Computed values

## potassium thallium silver sulfide (KTl2Ag3S3) (space group R-3c), gap: HSE06, wavelength: 2000, thickness: 500
r2SCAN+rVV10 results
calculated Kane energy E_P of the lowest direct interband transition: 0.00 eV

## polar orthorhombic hafnia (space group Pca2_1), gap: HSE06, wavelength: 589, thickness: 500
r2SCAN results
calculated Kane energy E_P of the lowest direct interband transition: 0.01 eV

## cesium platinum phosphide (Cs2PtP2) (space group Cmcm), gap: HSE06, wavelength: 589, thickness: 500
r2SCAN+rVV10 results
calculated Kane energy E_P of the lowest direct interband transition: 0.10 eV

## calcium rhodium niobium oxide (Ca2RhNbO6) (space group P2_1/c), gap: HSE06, wavelength: 589, thickness: 500
r2SCAN results
calculated Kane energy E_P of the lowest direct interband transition: 0.00 eV